Simulation summary

With PBEsol, we obtain for AlBP<sub>2</sub> (space group P3m1, #156) (under uniaxial strain of +3% in the [1-100] direction, other dimensions fixed) a mean distance to the nearest neighbour of 2.090 Å, a shortest distance from B to its first shell of neighbours of 1.984 Å and a longest distance from B to its first shell of neighbours of 2.166 Å.
Calculations on zirconium boride (space group P6/mmm, #191) (in the TaB<sub>2</sub> lattice) with PBEsol yield a mean distance to the nearest neighbour of 1.996 Å and a mean distance from the Zr site to its 12 nearest neighbours of 2.423 Å.
Calculations on HfWRuC (space group P-6m2, #187) (in the HfWAlC lattice) with r²SCAN yield a mean distance to the nearest neighbour of 2.355 Å and a mean distance from the Ru site to its 12 nearest neighbours of 2.967 Å.
Calculations on lanthanum aluminum germanide (space group I4<sub>1</sub>md, #109) ((001) biaxial strain, ε<sub>∥</sub> = +3.6%, ε<sub>⊥</sub> = 0) with PBEsol yield a mean distance to the nearest neighbour of 2.754 Å, a shortest distance from Al to its first shell of neighbours of 2.484 Å and a longest distance from Al to its first shell of neighbours of 2.535 Å.
Calculations on Hf<sub>2</sub>CB (space group R-3m, #166) (in the Hf<sub>2</sub>CN lattice) with PBEsol yield a mean distance to the nearest neighbour of 2.263 Å and a mean distance from the B site to its 6 nearest neighbours of 2.313 Å.
Calculations on LuVO4 (space group I41/amd) (on the lattice of LuPO4) with PBEsol yield a mean distance to the nearest neighbour of 1.755 Å and a mean distance from the V site to its 4 nearest neighbours of 1.678 Å.
With PBEsol, we obtain for AgAl<sub>4</sub> (space group I4/m, #87) (in the CuAl<sub>4</sub> lattice) a mean distance to the nearest neighbour of 2.738 Å and a mean distance from the Ag site to its 12 nearest neighbours of 2.773 Å.
With r²SCAN, we obtain for InSbNAs (space group P3m1, #156) (in the InGaNAs lattice) a mean distance to the nearest neighbour of 2.250 Å and a mean distance from the Sb site to its 3 nearest neighbours of 2.157 Å.
With PBEsol, we obtain for antifluorite dipotassium selenide (in the K<sub>2</sub>S lattice) a mean distance to the nearest neighbour of 3.180 Å and a mean distance from the Se site to its 8 nearest neighbours of 3.180 Å.
With PBEsol, we obtain for yttrium disilicide (space group R-3m, #166) (in the CaSi<sub>2</sub> lattice) a mean distance to the nearest neighbour of 2.631 Å and a mean distance from the Y site to its 8 nearest neighbours of 3.061 Å.
With r²SCAN, we obtain for NaPCO (space group R3m, #160) (remark: doubtful) a mean distance to the nearest neighbour of 1.648 Å, a lattice constant a of 4.162 Å, a lattice constant c of 16.19 Å and a mean distance from the P site to its first shell of neighbours of 1.579 Å.
Calculations on ScAuO<sub>2</sub> (space group P6<sub>3</sub>/mmc, #194) (in the ScAgO<sub>2</sub> lattice) with PBEsol yield a mean distance to the nearest neighbour of 2.062 Å and a mean distance from the Au site to its 2 nearest neighbours of 2.046 Å.